Simulation summary

Within r2SCAN+D4, Zr2TiTe2 [I4/mmm, No. 139] is found to have a computed E_gap of 0.0 eV.
LiScMo2O8 [P-3m1, No. 164] was studied in DD-r2SCANH with spin-orbit coupling, where its computed E_gap equals 6.5 eV.
Within r2SCAN+rVV10, PbPdF4 [I4/mcm, No. 140] is found to have a computed E_gap of 1.4 eV.
Within HSE06, O1-nickel(IV) oxide [P-3m1, No. 164] is found to have a computed E_gap of 2.5 eV.
Within HSE06, CaGa2S4 [Cccm] is found to have a computed E_gap of 3.8 eV. Experimentally, CaGa2S4 (orthorhombic, Fddd) has a band gap of 4.2 eV.
Within HSE06, GeBrF [Pnma] is found to have a computed E_gap of 4.1 eV.
Within HSE06, FrHBr2 [C2/m, No. 12] is found to have a computed E_gap of 5.2 eV.
Na2NiP [Cmcm, No. 63] was studied in r²SCAN, where its computed E_gap equals 0.0 eV.